Relaxed structures from a DFT study of aniline adsorbed on bare anatase TiO2(001)

They can include metastable forms and reference structures, such as a clean host or a free molecule. Learned potentials proposed many of the starting structures, and made any amorphous part.

A slab (C6H7NO72Ti36), relaxed in r2SCAN+rVV10 with the first 54 atoms held:
122
Lattice="11.3252 0 0 0 11.3252 0 0 0 29" pbc="T T F"
O 3.769 2.027 5
O 7.544 2.027 5
O 11.319 2.027 5
O 3.769 5.802 5
O 7.544 5.802 5
O 11.319 5.802 5
O 3.769 9.577 5
O 7.544 9.577 5
O 11.319 9.577 5
Ti 3.769 3.681 5.552
Ti 7.544 3.681 5.552
Ti 11.319 3.681 5.552
Ti 3.769 7.456 5.552
Ti 7.544 7.456 5.552
Ti 11.319 7.456 5.552
Ti 3.769 11.231 5.552
Ti 7.544 11.231 5.552
Ti 11.319 11.231 5.552
O 1.882 0.134 5.915
O 5.657 0.134 5.915
O 9.432 0.134 5.915
O 1.882 3.909 5.915
O 5.657 3.909 5.915
O 9.432 3.909 5.915
O 1.882 7.684 5.915
O 5.657 7.684 5.915
O 9.432 7.684 5.915
O 3.769 3.637 7.476
O 7.544 3.637 7.476
O 11.319 3.637 7.476
O 3.769 7.412 7.476
O 7.544 7.412 7.476
O 11.319 7.412 7.476
O 3.769 11.187 7.476
O 7.544 11.187 7.476
O 11.319 11.187 7.476
Ti 1.881 3.761 7.87
Ti 5.657 3.761 7.87
Ti 9.432 3.761 7.87
Ti 1.881 7.536 7.87
Ti 5.657 7.536 7.87
Ti 9.432 7.536 7.87
Ti 1.881 11.311 7.87
Ti 5.657 11.311 7.87
Ti 9.432 11.311 7.87
O 1.881 1.839 8.29
O 5.657 1.839 8.29
O 9.432 1.839 8.29
O 1.881 5.614 8.29
O 5.657 5.614 8.29
O 9.432 5.614 8.29
O 1.881 9.389 8.29
O 5.657 9.389 8.29
O 9.432 9.389 8.29
O 5.651 7.509 9.844
O 1.943 3.715 9.869
O 5.613 3.72 9.873
O 9.422 3.716 9.862
O 1.872 7.504 9.851
O 9.457 7.504 9.853
O 1.838 11.277 9.852
O 5.702 11.276 9.854
O 9.422 11.291 9.86
Ti 1.904 1.871 10.266
Ti 5.639 1.873 10.27
Ti 9.412 1.878 10.3
Ti 1.938 5.644 10.297
Ti 5.614 5.647 10.297
Ti 9.443 5.65 10.276
Ti 1.858 9.409 10.254
Ti 5.675 9.408 10.252
Ti 9.434 9.426 10.267
O 3.767 1.626 10.646
O 7.554 5.543 10.644
O 3.767 9.316 10.631
O 0.009 1.789 10.704
O 7.517 1.79 10.723
O 0.01 5.474 10.667
O 3.772 5.584 10.695
O 7.557 9.28 10.66
O 11.307 9.303 10.661
O 9.458 5.839 12.222
O 1.871 5.886 12.224
O 5.676 5.923 12.205
O 1.874 9.54 12.199
O 5.66 9.537 12.2
O 9.433 9.619 12.226
O 1.965 1.999 12.287
O 5.571 2.001 12.275
O 9.416 1.995 12.268
Ti 3.768 9.394 12.539
Ti 3.762 1.475 12.606
Ti 7.514 1.802 12.649
Ti 11.323 1.828 12.604
Ti 0.016 5.565 12.569
Ti 7.551 5.644 12.552
Ti 7.553 9.366 12.585
Ti 11.312 9.362 12.594
Ti 3.779 6.033 12.763
O 7.505 0.127 13.123
O 0.025 3.893 13.134
O 7.554 3.985 13.073
O 0.028 0.178 13.182
O 7.579 7.73 13.173
O 11.302 7.725 13.151
O 3.743 11.175 13.224
O 3.764 7.834 13.37
O 3.806 4.919 13.998
H 3.797 3.393 14.467
N 3.82 2.34 14.595
H 6.073 3.661 14.756
H 2.972 2.035 15.063
C 6.132 2.691 15.229
C 4.994 1.891 15.281
H 8.208 2.863 15.722
C 7.328 2.231 15.773
H 4.158 0.022 15.929
C 5.04 0.651 15.907
C 7.382 0.986 16.393
C 6.233 0.209 16.468
H 8.312 0.625 16.812
H 6.263 10.565 16.951

A slab (C6H7NO72Ti36), relaxed in r2SCAN+rVV10 with the first 54 atoms held:
122
Lattice="11.3252 0 0 0 11.3252 0 0 0 29" pbc="T T F"
O 3.769 2.027 5
O 7.544 2.027 5
O 11.319 2.027 5
O 3.769 5.802 5
O 7.544 5.802 5
O 11.319 5.802 5
O 3.769 9.577 5
O 7.544 9.577 5
O 11.319 9.577 5
Ti 3.769 3.681 5.552
Ti 7.544 3.681 5.552
Ti 11.319 3.681 5.552
Ti 3.769 7.456 5.552
Ti 7.544 7.456 5.552
Ti 11.319 7.456 5.552
Ti 3.769 11.231 5.552
Ti 7.544 11.231 5.552
Ti 11.319 11.231 5.552
O 1.882 0.134 5.915
O 5.657 0.134 5.915
O 9.432 0.134 5.915
O 1.882 3.909 5.915
O 5.657 3.909 5.915
O 9.432 3.909 5.915
O 1.882 7.684 5.915
O 5.657 7.684 5.915
O 9.432 7.684 5.915
O 3.769 3.637 7.476
O 7.544 3.637 7.476
O 11.319 3.637 7.476
O 3.769 7.412 7.476
O 7.544 7.412 7.476
O 11.319 7.412 7.476
O 3.769 11.187 7.476
O 7.544 11.187 7.476
O 11.319 11.187 7.476
Ti 1.881 3.761 7.87
Ti 5.657 3.761 7.87
Ti 9.432 3.761 7.87
Ti 1.881 7.536 7.87
Ti 5.657 7.536 7.87
Ti 9.432 7.536 7.87
Ti 1.881 11.311 7.87
Ti 5.657 11.311 7.87
Ti 9.432 11.311 7.87
O 1.881 1.839 8.29
O 5.657 1.839 8.29
O 9.432 1.839 8.29
O 1.881 5.614 8.29
O 5.657 5.614 8.29
O 9.432 5.614 8.29
O 1.881 9.389 8.29
O 5.657 9.389 8.29
O 9.432 9.389 8.29
O 1.875 7.508 9.845
O 1.831 3.72 9.872
O 5.642 3.716 9.861
O 9.488 3.716 9.87
O 5.672 7.503 9.855
O 9.416 7.505 9.851
O 1.921 11.276 9.853
O 5.64 11.291 9.86
O 9.384 11.277 9.852
Ti 1.856 1.873 10.269
Ti 5.633 1.878 10.298
Ti 9.447 1.871 10.266
Ti 1.833 5.647 10.297
Ti 5.661 5.65 10.278
Ti 9.484 5.644 10.297
Ti 1.896 9.408 10.253
Ti 5.652 9.426 10.268
Ti 9.403 9.408 10.254
O 11.313 1.629 10.644
O 3.773 5.535 10.65
O 11.313 9.317 10.631
O 3.735 1.788 10.722
O 7.552 1.787 10.699
O 7.553 5.476 10.668
O 11.317 5.589 10.694
O 3.777 9.282 10.662
O 7.527 9.303 10.661
O 5.675 5.83 12.227
O 1.896 5.916 12.209
O 9.417 5.886 12.224
O 1.881 9.542 12.2
O 9.419 9.541 12.198
O 5.653 9.619 12.227
O 1.789 2.001 12.277
O 5.637 1.998 12.264
O 9.505 1.998 12.279
Ti 11.314 9.401 12.54
Ti 11.307 1.478 12.605
Ti 3.733 1.805 12.644
Ti 7.541 1.828 12.601
Ti 3.769 5.631 12.557
Ti 7.561 5.565 12.57
Ti 3.773 9.366 12.587
Ti 7.532 9.361 12.593
Ti 11.323 6.043 12.765
O 3.727 0.134 13.131
O 7.573 3.893 13.135
O 3.767 3.971 13.086
O 7.521 7.723 13.149
O 7.573 0.179 13.179
O 3.797 7.728 13.168
O 11.287 11.179 13.226
O 11.311 7.841 13.371
O 0.021 4.943 14.012
H 11.306 3.425 14.442
N 11.311 2.369 14.575
H 2.267 3.644 14.78
H 10.444 2.082 15.019
C 1.129 1.91 15.305
C 2.287 2.683 15.274
H 4.348 2.816 15.837
C 3.452 2.206 15.868
H 0.226 0.077 15.962
C 1.124 0.683 15.957
C 3.455 0.973 16.513
C 2.287 0.223 16.564
H 4.362 0.599 16.971
H 2.278 10.588 17.066

A slab (C6H7NO72Ti36), relaxed in r2SCAN+rVV10 with the first 54 atoms held:
122
Lattice="11.3252 0 0 0 11.3252 0 0 0 29" pbc="T T F"
O 3.769 2.027 5
O 7.544 2.027 5
O 11.319 2.027 5
O 3.769 5.802 5
O 7.544 5.802 5
O 11.319 5.802 5
O 3.769 9.577 5
O 7.544 9.577 5
O 11.319 9.577 5
Ti 3.769 3.681 5.552
Ti 7.544 3.681 5.552
Ti 11.319 3.681 5.552
Ti 3.769 7.456 5.552
Ti 7.544 7.456 5.552
Ti 11.319 7.456 5.552
Ti 3.769 11.231 5.552
Ti 7.544 11.231 5.552
Ti 11.319 11.231 5.552
O 1.882 0.134 5.915
O 5.657 0.134 5.915
O 9.432 0.134 5.915
O 1.882 3.909 5.915
O 5.657 3.909 5.915
O 9.432 3.909 5.915
O 1.882 7.684 5.915
O 5.657 7.684 5.915
O 9.432 7.684 5.915
O 3.769 3.637 7.476
O 7.544 3.637 7.476
O 11.319 3.637 7.476
O 3.769 7.412 7.476
O 7.544 7.412 7.476
O 11.319 7.412 7.476
O 3.769 11.187 7.476
O 7.544 11.187 7.476
O 11.319 11.187 7.476
Ti 1.881 3.761 7.87
Ti 5.657 3.761 7.87
Ti 9.432 3.761 7.87
Ti 1.881 7.536 7.87
Ti 5.657 7.536 7.87
Ti 9.432 7.536 7.87
Ti 1.881 11.311 7.87
Ti 5.657 11.311 7.87
Ti 9.432 11.311 7.87
O 1.881 1.839 8.29
O 5.657 1.839 8.29
O 9.432 1.839 8.29
O 1.881 5.614 8.29
O 5.657 5.614 8.29
O 9.432 5.614 8.29
O 1.881 9.389 8.29
O 5.657 9.389 8.29
O 9.432 9.389 8.29
O 9.424 7.508 9.844
O 1.867 3.716 9.861
O 5.712 3.715 9.87
O 9.382 3.719 9.873
O 1.898 7.503 9.854
O 5.641 7.504 9.851
O 1.865 11.291 9.86
O 5.609 11.276 9.853
O 9.471 11.275 9.854
Ti 1.857 1.879 10.299
Ti 5.672 1.871 10.266
Ti 9.407 1.875 10.269
Ti 1.885 5.65 10.278
Ti 5.708 5.644 10.297
Ti 9.384 5.648 10.298
Ti 1.878 9.426 10.268
Ti 5.628 9.409 10.254
Ti 9.445 9.409 10.253
O 7.538 1.629 10.644
O 11.323 5.535 10.649
O 7.538 9.315 10.63
O 3.777 1.787 10.701
O 11.286 1.788 10.722
O 3.778 5.476 10.668
O 7.542 5.586 10.695
O 0.001 9.28 10.661
O 3.752 9.303 10.661
O 1.9 5.829 12.226
O 5.641 5.883 12.225
O 9.447 5.919 12.206
O 5.644 9.537 12.198
O 9.43 9.536 12.201
O 1.878 9.616 12.227
O 1.86 1.995 12.267
O 5.732 1.997 12.281
O 9.34 1.999 12.277
Ti 7.538 9.395 12.539
Ti 7.531 1.476 12.604
Ti 3.766 1.827 12.601
Ti 11.283 1.799 12.646
Ti 3.786 5.562 12.569
Ti 11.319 5.633 12.558
Ti 3.757 9.359 12.593
Ti 11.323 9.362 12.586
Ti 7.549 6.035 12.765
O 11.276 0.125 13.125
O 3.797 3.89 13.134
O 11.316 3.974 13.088
O 3.745 7.721 13.149
O 3.798 0.177 13.18
O 0.023 7.724 13.17
O 7.511 11.176 13.22
O 7.535 7.836 13.37
O 7.576 4.928 14.005
H 7.554 3.408 14.455
N 7.556 2.353 14.584
H 9.851 3.609 14.782
H 6.689 2.069 15.032
C 8.701 1.879 15.299
C 9.866 2.641 15.265
C 11.033 2.147 15.841
H 0.609 2.75 15.808
H 7.789 0.045 15.946
C 8.693 0.644 15.937
C 9.858 0.166 16.525
C 11.033 0.905 16.469
H 0.617 0.517 16.91
H 9.848 10.524 17.013

A slab (C6H7NO72Ti36), relaxed in r2SCAN+rVV10 with the first 54 atoms held:
122
Lattice="11.3252 0 0 0 11.3252 0 0 0 29" pbc="T T F"
O 3.769 2.027 5
O 7.544 2.027 5
O 11.319 2.027 5
O 3.769 5.802 5
O 7.544 5.802 5
O 11.319 5.802 5
O 3.769 9.577 5
O 7.544 9.577 5
O 11.319 9.577 5
Ti 3.769 3.681 5.552
Ti 7.544 3.681 5.552
Ti 11.319 3.681 5.552
Ti 3.769 7.456 5.552
Ti 7.544 7.456 5.552
Ti 11.319 7.456 5.552
Ti 3.769 11.231 5.552
Ti 7.544 11.231 5.552
Ti 11.319 11.231 5.552
O 1.882 0.134 5.915
O 5.657 0.134 5.915
O 9.432 0.134 5.915
O 1.882 3.909 5.915
O 5.657 3.909 5.915
O 9.432 3.909 5.915
O 1.882 7.684 5.915
O 5.657 7.684 5.915
O 9.432 7.684 5.915
O 3.769 3.637 7.476
O 7.544 3.637 7.476
O 11.319 3.637 7.476
O 3.769 7.412 7.476
O 7.544 7.412 7.476
O 11.319 7.412 7.476
O 3.769 11.187 7.476
O 7.544 11.187 7.476
O 11.319 11.187 7.476
Ti 1.881 3.761 7.87
Ti 5.657 3.761 7.87
Ti 9.432 3.761 7.87
Ti 1.881 7.536 7.87
Ti 5.657 7.536 7.87
Ti 9.432 7.536 7.87
Ti 1.881 11.311 7.87
Ti 5.657 11.311 7.87
Ti 9.432 11.311 7.87
O 1.881 1.839 8.29
O 5.657 1.839 8.29
O 9.432 1.839 8.29
O 1.881 5.614 8.29
O 5.657 5.614 8.29
O 9.432 5.614 8.29
O 1.881 9.389 8.29
O 5.657 9.389 8.29
O 9.432 9.389 8.29
O 9.424 7.511 9.845
O 9.398 11.281 9.85
O 1.825 3.718 9.873
O 5.653 3.716 9.86
O 9.494 3.715 9.872
O 1.869 7.505 9.851
O 5.677 7.499 9.856
O 1.932 11.276 9.851
O 5.663 11.29 9.862
Ti 1.878 1.867 10.27
Ti 5.655 1.879 10.297
Ti 9.471 1.872 10.269
Ti 1.821 5.64 10.302
Ti 5.652 5.647 10.282
Ti 9.472 5.648 10.29
Ti 1.902 9.405 10.251
Ti 5.668 9.423 10.265
Ti 9.415 9.413 10.252
O 3.785 9.27 10.643
O 11.319 9.336 10.634
O 0.002 1.634 10.669
O 3.761 1.794 10.708
O 7.58 1.79 10.713
O 3.761 5.522 10.66
O 7.541 5.478 10.665
O 11.306 5.599 10.688
O 7.542 9.301 10.66
O 5.661 5.808 12.236
O 1.873 5.871 12.229
O 9.396 5.943 12.195
O 1.89 9.552 12.195
O 5.666 9.592 12.218
O 9.43 9.58 12.2
O 1.829 1.968 12.259
O 5.66 1.999 12.264
O 9.534 2.009 12.313
Ti 11.32 9.453 12.544
Ti 0.012 1.515 12.634
Ti 3.765 1.778 12.638
Ti 7.564 1.832 12.61
Ti 3.749 5.578 12.566
Ti 7.551 5.576 12.569
Ti 3.783 9.336 12.563
Ti 7.542 9.37 12.593
Ti 11.289 6.104 12.75
O 3.781 0.077 13.068
O 3.747 3.909 13.072
O 7.591 3.907 13.132
O 7.576 0.18 13.182
O 3.786 7.7 13.156
O 7.528 7.735 13.158
O 0.01 11.22 13.278
O 11.315 7.892 13.365
O 11.179 5.063 14.038
H 11.215 3.529 14.402
N 0.219 2.533 14.552
H 2.011 0.558 14.792
C 2.354 1.498 15.206
H 10.883 2.054 15.161
C 1.518 2.61 15.189
H 4.283 0.733 15.743
C 3.637 1.602 15.748
C 1.949 3.812 15.742
H 1.295 4.674 15.706
C 4.073 2.806 16.289
C 3.22 3.902 16.293
H 5.071 2.887 16.701
H 3.55 4.844 16.715
